Q: What does rev-vdW-DF2 give for Sb2SeI (space group P-3m1)?
A: The volumetric mass density is 5.63 g/cc, the formation energy ΔEcp relative to the most competing phases is 33 meV/atom and the D(EF) is 0.01 per eV per atom.

Q: What does DFT-r2SCAN give for MgCd2MoO6 (space group R3)?
A: The volumetric mass density is 5.99 g/cc and the cohesive energy (E_coh) is 4.58 eV per atom.